DFT results

We ran r²SCAN+rVV10 on Bi4Te2O9Br2 [P4mm] and found that its m* of holes parallel to the (001) plane is 1.1 m_0 and its effective hole mass along the crystallographic c axis is 3.2 m_0. We ran r²SCAN+U on thallium cobalt trichloride [Pbca] and found that its hole effective mass along b is 2.1 m_0, its hole effective mass along a is 4.3 m_0 and its effective hole mass along the crystallographic c axis is 14 m_0. We ran r²SCAN on NaMgAs [P4/nmm] and found that its m* of holes parallel to the (001) plane is 0.49 m_0 and its effective hole mass along the crystallographic c axis is 2.7 m_0. We ran r²SCAN+rVV10 on WMoSe₂S₂ [P6̄m2] and found that its m* of holes parallel to the (001) plane is 0.71 m_0 and its effective hole mass along the crystallographic c axis is 1.1 m_0. We ran r²SCAN+U on vanadium(III) sulfate [C2/c] and found that its mh at 8° to the (001) plane normal is 7.9 m_0, its hole effective mass along b is 9.4 m_0 and its effective mass of holes at 8° to the a-axis is 17 m_0. When C₃₅H₂₄Cu₂N₂O₁₄ [P1̄] is calculated with r²SCAN+rVV10, the hole effective mass along a is 1.1 m_0. When Rb2SrMgBr6 [P21/c] is calculated with r²SCAN+rVV10, the mh at 9° to the (001) plane normal is 5.0 m_0, the effective mass of holes at 9° to the a-axis is 6.7 m_0 and the hole effective mass along b is 8.4 m_0. When Rb₂MoS₃ [P1̄] is calculated with r²SCAN+rVV10, the effective mass of holes at 15° to the a-axis is 3.1 m_0, the hole effective mass at 19° from [11̄1̄] is 5.2 m_0 and the effective hole mass at 22 degrees from the direction perpendicular to the a–c plane is 8.6 m_0. We ran r²SCAN on KLiBe2As2 [P-3m1] and found that its m* of holes parallel to the (001) plane is 0.36 m_0 and its effective hole mass along the crystallographic c axis is 12 m_0. When MgCo₅(P₂O₇)₄ [P1̄] is calculated with r²SCAN+U, the hole effective mass along b is 37 m_0. We ran r²SCAN on TlCoZrS₃ [P2₁/m] and found that its hole effective mass along b is 2.0 m_0 and its hole effective mass at 2° from [101] is 25 m_0. When Cs4NiAs2 [R-3m] is calculated with r²SCAN+rVV10, the m* of holes parallel to the (001) plane is 4.2 m_0 and the effective hole mass along the crystallographic c axis is 3.2 m_0.